{"compound": "ZnMoN2", "space_group": "P63/mmc", "method": "PET-MAD-S 1.6 (machine-learned potential)", "G_Hill [GPa]": 129.6, "E_Hill [GPa]": 336.7, "elastic stiffness coefficient c11 [GPa]": 554.8, "elastic stiffness coefficient c12 [GPa]": 177.8, "elastic stiffness coefficient c13 [GPa]": 140.4, "elastic stiffness coefficient c33 [GPa]": 495.5}
{"compound": "SrCuYSe3", "space_group": "P21/m", "method": "PBEsol", "G_Hill [GPa]": 29.13, "E_Hill [GPa]": 73.55, "Poisson's ratio νH in the Hill approximation": 0.262, "longitudinal sound velocity vl (polycrystalline) [km s⁻¹]": 4.092, "isotropic aggregate VS [km s⁻¹]": 2.322}
{"compound": "Mg4GeSe5", "space_group": "I4/m", "method": "PET-OMAD-S (machine-learned potential)", "G_Hill [GPa]": 39.26, "E_Hill [GPa]": 97.12, "Poisson's ratio νH in the Hill approximation": 0.237, "longitudinal sound velocity vl (polycrystalline) [km s⁻¹]": 4.995, "isotropic aggregate VS [km s⁻¹]": 2.933, "θD from the mean sound velocity [K]": 353.4}
{"compound": "KAlSbH", "space_group": "R3m", "method": "PBEsol", "G_Hill [GPa]": 16.15, "E_Hill [GPa]": 40.55, "elastic stiffness coefficient c11 [GPa]": 66.10, "elastic stiffness coefficient c12 [GPa]": 23.36, "elastic stiffness coefficient c13 [GPa]": 9.45}
{"compound": "MgZrCu", "space_group": "P4/nmm", "method": "PET-OMat-S (machine-learned potential)", "G_Hill [GPa]": 38.17, "E_Hill [GPa]": 95.94, "elastic stiffness coefficient c11 [GPa]": 116.3, "elastic stiffness coefficient c12 [GPa]": 38.96, "elastic stiffness coefficient c13 [GPa]": 46.46, "elastic stiffness coefficient c33 [GPa]": 95.94}
{"compound": "WIrRh2", "space_group": "Cmcm", "method": "PET-OMat-S (machine-learned potential)", "G_Hill [GPa]": 159.0, "E_Hill [GPa]": 407.5, "maximum phonon frequency at Γ (simulation cell) [cm-1]": 243.8, "E_mix (ref. WIr3 and WRh3, both P63/mmc) [meV per atom]": -11.07, "Poisson's ratio νH in the Hill approximation": 0.281, "longitudinal sound velocity vl (polycrystalline) [km s⁻¹]": 5.589}
{"compound": "In4AlSb5", "space_group": "Imm2", "method": "PET-OMAD-S (machine-learned potential)", "G_Hill [GPa]": 20.85, "E_Hill [GPa]": 53.53, "Poisson's ratio νH in the Hill approximation": 0.283, "calculated Vickers hardness (empirical relation) [GPa]": 3.149, "longitudinal sound velocity vl (polycrystalline) [km s⁻¹]": 3.559, "isotropic aggregate VS [km s⁻¹]": 1.957}
{"compound": "KNaCdSn", "space_group": "F-43m", "method": "PET-OMat-S (machine-learned potential)", "G_Hill [GPa]": 7.00, "E_Hill [GPa]": 18.84, "elastic stiffness coefficient c11 [GPa]": 33.24, "elastic stiffness coefficient c12 [GPa]": 13.92, "elastic stiffness coefficient c44 [GPa]": 5.63, "Poisson's ratio νH in the Hill approximation": 0.346}
{"compound": "CsRbAlInO4", "space_group": "P2/m", "method": "PBEsol", "G_Hill [GPa]": 49.24, "E_Hill [GPa]": 127.8, "Poisson's ratio νH in the Hill approximation": 0.298, "longitudinal sound velocity vl (polycrystalline) [km s⁻¹]": 5.319, "isotropic aggregate VS [km s⁻¹]": 2.853}
{"compound": "PtSe", "space_group": "P42/mmc", "method": "PET-OMAD-S (machine-learned potential)", "G_Hill [GPa]": 18.01, "E_Hill [GPa]": 51.13, "elastic stiffness coefficient c11 [GPa]": 145.1, "elastic stiffness coefficient c12 [GPa]": 45.86, "elastic stiffness coefficient c13 [GPa]": 103.5, "elastic stiffness coefficient c33 [GPa]": 246.7}
{"compound": "VSCl", "space_group": "C2/m", "method": "r2SCAN+D3(BJ)", "remark": "doubtful", "G_Hill [GPa]": 20.33, "E_Hill [GPa]": 51.23, "Poisson's ratio νH in the Hill approximation": 0.260}
{"compound": "Y2LiSb4", "space_group": "P-4m2", "method": "PET-OMAD-S (machine-learned potential)", "G_Hill [GPa]": 30.08, "E_Hill [GPa]": 76.65, "elastic stiffness coefficient c11 [GPa]": 110.1, "elastic stiffness coefficient c12 [GPa]": 46.44, "elastic stiffness coefficient c13 [GPa]": 40.00, "elastic stiffness coefficient c33 [GPa]": 61.57}
{"compound": "TiTaAl4", "space_group": "Amm2", "method": "SevenNet-l3i5 (machine-learned potential)", "G_Hill [GPa]": 40.23, "E_Hill [GPa]": 109.1, "Poisson's ratio νH in the Hill approximation": 0.356, "longitudinal sound velocity vl (polycrystalline) [km s⁻¹]": 5.562, "isotropic aggregate VS [km s⁻¹]": 2.632, "θD from the mean sound velocity [K]": 349.6}
{"compound": "Cd2Be4S5Se", "space_group": "R3m", "method": "PET-OMAD-S (machine-learned potential)", "G_Hill [GPa]": 35.88, "E_Hill [GPa]": 92.66, "elastic stiffness coefficient c11 [GPa]": 114.3, "elastic stiffness coefficient c12 [GPa]": 45.78, "elastic stiffness coefficient c13 [GPa]": 45.14, "elastic stiffness coefficient c33 [GPa]": 177.6}
{"compound": "YBS3", "space_group": "C2/m", "method": "PET-OMAD-S (machine-learned potential)", "G_Hill [GPa]": 37.66, "E_Hill [GPa]": 97.11, "Poisson's ratio νH in the Hill approximation": 0.289, "longitudinal sound velocity vl (polycrystalline) [km s⁻¹]": 5.851, "isotropic aggregate VS [km s⁻¹]": 3.186, "θD from the mean sound velocity [K]": 407.2}
{"compound": "Na2AgBi", "space_group": "Cmcm", "method": "PET-OMAD-S+D3(BJ) (machine-learned potential)", "G_Hill [GPa]": 17.36, "E_Hill [GPa]": 43.55, "Poisson's ratio νH in the Hill approximation": 0.254, "longitudinal sound velocity vl (polycrystalline) [km s⁻¹]": 2.934, "isotropic aggregate VS [km s⁻¹]": 1.684, "θD from the mean sound velocity [K]": 191.5}
{"compound": "BaScZn4", "space_group": "Pmmm", "method": "PET-OMat-S (machine-learned potential)", "G_Hill [GPa]": 22.84, "E_Hill [GPa]": 58.11, "Poisson's ratio νH in the Hill approximation": 0.272, "longitudinal sound velocity vl (polycrystalline) [km s⁻¹]": 3.643, "isotropic aggregate VS [km s⁻¹]": 2.038, "θD from the mean sound velocity [K]": 239.8}
{"compound": "Ca2Tl3Al", "space_group": "Cm", "method": "MACE-MPA-0 (machine-learned potential)", "G_Hill [GPa]": 13.48, "E_Hill [GPa]": 35.65, "Poisson's ratio νH in the Hill approximation": 0.323, "longitudinal sound velocity vl (polycrystalline) [km s⁻¹]": 2.677, "isotropic aggregate VS [km s⁻¹]": 1.370, "θD from the mean sound velocity [K]": 150.9}
{"compound": "Ba2GaTaO6", "space_group": "Fm-3m", "method": "MACE-MPA-0+D3(BJ) (machine-learned potential)", "G_Hill [GPa]": 85.20, "E_Hill [GPa]": 216.0, "elastic stiffness coefficient c11 [GPa]": 234.9, "elastic stiffness coefficient c12 [GPa]": 114.7, "elastic stiffness coefficient c44 [GPa]": 107.7, "Poisson's ratio νH in the Hill approximation": 0.267}
{"compound": "Ga2Al2PBi3", "space_group": "R3m", "method": "PET-MAD-S 1.6 (machine-learned potential)", "G_Hill [GPa]": 25.78, "E_Hill [GPa]": 65.50, "elastic stiffness coefficient c11 [GPa]": 82.99, "elastic stiffness coefficient c12 [GPa]": 30.38, "elastic stiffness coefficient c13 [GPa]": 25.31, "elastic stiffness coefficient c33 [GPa]": 100.3}
{"compound": "Y3AuAl3Ge2", "space_group": "P-62m", "method": "PET-MAD-S 1.6 (machine-learned potential)", "G_Hill [GPa]": 45.77, "E_Hill [GPa]": 116.3, "elastic stiffness coefficient c11 [GPa]": 124.5, "elastic stiffness coefficient c12 [GPa]": 64.07, "elastic stiffness coefficient c13 [GPa]": 50.90, "elastic stiffness coefficient c33 [GPa]": 183.4}
{"compound": "SnSi9", "space_group": "Imm2", "method": "PBEsol", "G_Hill [GPa]": 54.96, "E_Hill [GPa]": 135.9, "Poisson's ratio νH in the Hill approximation": 0.236, "calculated Vickers hardness (empirical relation) [GPa]": 8.299, "longitudinal sound velocity vl (polycrystalline) [km s⁻¹]": 7.401, "isotropic aggregate VS [km s⁻¹]": 4.350}
{"compound": "LaYSc2Au4In4", "space_group": "C2/m", "method": "PET-OMAD-S (machine-learned potential)", "G_Hill [GPa]": 28.28, "E_Hill [GPa]": 76.01, "Poisson's ratio νH in the Hill approximation": 0.344, "longitudinal sound velocity vl (polycrystalline) [km s⁻¹]": 3.460, "isotropic aggregate VS [km s⁻¹]": 1.689, "θD from the mean sound velocity [K]": 202.1}
{"compound": "Fe", "space_group": "Fm-3m", "system": "at 5 GPa", "measured": "Fe (Im-3m) at ambient pressure: shear modulus 80 GPa (average value for common material); Fe (bcc, Im-3m) at ambient pressure: Young's modulus 197 GPa, Poisson's ratio 0.293", "method": "PET-OMAD-S (machine-learned potential)", "G_Hill [GPa]": 210.4, "E_Hill [GPa]": 519.7, "elastic stiffness coefficient c11 [GPa]": 530.7, "elastic stiffness coefficient c12 [GPa]": 224.6, "elastic stiffness coefficient c44 [GPa]": 260.5, "Poisson's ratio νH in the Hill approximation": 0.235}
{"compound": "CdHg2S3", "space_group": "I-4m2", "method": "LDA", "G_Hill [GPa]": 16.75, "E_Hill [GPa]": 46.42, "elastic stiffness coefficient c11 [GPa]": 96.46, "elastic stiffness coefficient c12 [GPa]": 45.02, "elastic stiffness coefficient c13 [GPa]": 61.43, "elastic stiffness coefficient c33 [GPa]": 78.86}
{"compound": "MgZrPdGa", "space_group": "F-43m", "method": "PET-OMat-S (machine-learned potential)", "G_Hill [GPa]": 37.51, "E_Hill [GPa]": 100.1, "elastic stiffness coefficient c11 [GPa]": 128.3, "elastic stiffness coefficient c12 [GPa]": 87.50, "elastic stiffness coefficient c44 [GPa]": 56.30, "Poisson's ratio νH in the Hill approximation": 0.335}
{"compound": "LiTlO", "space_group": "R-3m", "method": "rev-vdW-DF2", "G_Hill [GPa]": 19.12, "E_Hill [GPa]": 48.36, "elastic stiffness coefficient c11 [GPa]": 81.97, "elastic stiffness coefficient c12 [GPa]": 30.06, "elastic stiffness coefficient c13 [GPa]": 14.23}
{"compound": "Ga7As6Bi", "space_group": "I-4m2", "method": "PET-MAD-S 1.6+D3(BJ) (machine-learned potential)", "G_Hill [GPa]": 38.00, "E_Hill [GPa]": 94.51, "elastic stiffness coefficient c11 [GPa]": 115.9, "elastic stiffness coefficient c12 [GPa]": 24.48, "elastic stiffness coefficient c13 [GPa]": 44.17, "elastic stiffness coefficient c33 [GPa]": 95.24}
{"compound": "Ga3BN3As", "space_group": "P3m1", "method": "MACE-MPA-0 (machine-learned potential)", "G_Hill [GPa]": 73.02, "E_Hill [GPa]": 181.9, "elastic stiffness coefficient c11 [GPa]": 228.5, "elastic stiffness coefficient c12 [GPa]": 80.22, "elastic stiffness coefficient c13 [GPa]": 49.49, "elastic stiffness coefficient c33 [GPa]": 255.3}
{"compound": "ZrNbVN3", "space_group": "P6322", "method": "MACE-MPA-0 (machine-learned potential)", "G_Hill [GPa]": 107.3, "E_Hill [GPa]": 284.9, "elastic stiffness coefficient c11 [GPa]": 414.6, "elastic stiffness coefficient c12 [GPa]": 185.2, "elastic stiffness coefficient c13 [GPa]": 200.1, "elastic stiffness coefficient c33 [GPa]": 489.9}
{"compound": "Ag2HgSiTe4", "space_group": "I-42m", "method": "PBEsol", "G_Hill [GPa]": 14.56, "E_Hill [GPa]": 39.71, "elastic stiffness coefficient c11 [GPa]": 60.80, "elastic stiffness coefficient c12 [GPa]": 41.12, "elastic stiffness coefficient c13 [GPa]": 43.16, "elastic stiffness coefficient c33 [GPa]": 58.82}
{"compound": "Mg4Bi2O", "space_group": "I4/mmm", "method": "MACE-MPA-0 (machine-learned potential)", "G_Hill [GPa]": 27.15, "E_Hill [GPa]": 67.00, "elastic stiffness coefficient c11 [GPa]": 76.80, "elastic stiffness coefficient c12 [GPa]": 21.49, "elastic stiffness coefficient c13 [GPa]": 24.66, "elastic stiffness coefficient c33 [GPa]": 83.16}